Computed values

The (10-10) surface of VRu3 [P63/mmc] (14.0 Å film) was studied in r²SCAN, where its work function equals 4.7 eV. The (010) surface plane of monoclinic BiFeSc4 [C2/c, no. 15] (12.4 Å film) was studied in optB88-vdW, where its work function equals 2.8 eV. The (010) surface of MgYRh [Pnma] (8.1 Å film) was studied in LDA, where its work function equals 3.6 eV. The (110) surface plane of tetragonal W3GeSi5 [I4mm, no. 107] (9.1 Å film) was studied in r²SCAN, where its work function equals 4.4 eV. Within r²SCAN, the (100) surface plane of tetragonal Rh2Ti2Y [I4/mmm, no. 139] (4.2 Å film) is found to have a work function of 3.9 eV. Within GGA-PBEsol, the (110) surface plane of tetragonal Zn2NiFe [P4/mmm, no. 123] (3.7 Å film) is found to have a work function of 4.5 eV. The (100) surface plane of tetragonal RhRuSrP2 [I-4m2, no. 119] (7.9 Å film) was studied in HSE03, where its work function equals 4.2 eV. Within GGA-PBEsol, the (100) surface plane of tetragonal Nb2HfSi2 [P4/mbm, no. 127] (3.4 Å film) is found to have a work function of 4.3 eV. Within GGA-PBEsol, a (100)-oriented film of Sc7Y3 (about 8 Å thick ({110} on the underlying cubic axes)) is found to have a work function of 3.1 eV. The (110) surface plane of cubic Zn2AgSc [Fm-3m, no. 225] (18.0 Å film) was studied in GGA-PBEsol, where its work function equals 4.0 eV. Within r2SCAN+SOC, the (11-20) surface plane of trigonal PtSbSe [P3m1, no. 156] (7.8 Å film) is found to have a work function of 4.7 eV. Within r²SCAN, the (0001) surface plane of hexagonal CuPt2 [P6_3/mmc, no. 194] (13.2 Å film) is found to have a work function of 5.7 eV. A 2D form of monoclinic TaHf3Se4Te4 [Cm, no. 8] (2 layers) was studied in r2SCAN+D3(BJ), where its work function equals 4.8 eV. The (001) surface of Pt4AuSn [P21/m] (6.9 Å film) was studied in GGA-PBEsol, where its work function equals 5.2 eV. A (100) film of SrPd2Sb2 (about 14 Å thick, with Cu for the outermost Pd) was studied in r²SCAN, where its work function equals 4.0 eV. Within MS-B86bl, a (001)-oriented film of Ag2Pd3Pt (about 8 Å thick (on the ordered crystal's own axes)) is found to have a work function of 4.6 eV. Within BEEF-vdW, the (100) surface plane of tetragonal CuSr2O2ClI [I4mm, no. 107] (5.9 Å film) is found to have a work function of 4.5 eV. Within MS1, the (11-20) surface plane of hexagonal SnIn2Ni6Sb [P-6m2, no. 187] (8.3 Å film) is found to have a work function of 4.6 eV. Within r2SCAN+SOC, the (100) surface plane of tetragonal Mo4V3 [I4/mmm, no. 139] (7.6 Å film) is found to have a work function of 3.9 eV. Within GGA-PBEsol, the (001) surface plane of tetragonal Cu4Pt3 [I4/mmm, no. 139] (12.1 Å film) is found to have a work function of 5.7 eV. Within MS-B86bl, a (110)-oriented film of IrYb (about 12 Å thick, with Co for the outermost Ir) (remark: doubtful) is found to have a work function of 2.5 eV. The (010) surface plane of monoclinic Ba6O5F [C2/m, no. 12] (17.4 Å film) was studied in r2SCAN+D3(BJ), where its work function equals 2.4 eV. Within r²SCAN, the (100) surface plane of tetragonal GaNi7P2 [I4/mmm, no. 139] (3.6 Å film) is found to have a work function of 4.8 eV. Within GGA-PBEsol, the (11-20) surface plane of rhombohedral ZnCr2C [R-3m, no. 166] (5.6 Å film) is found to have a work function of 4.1 eV.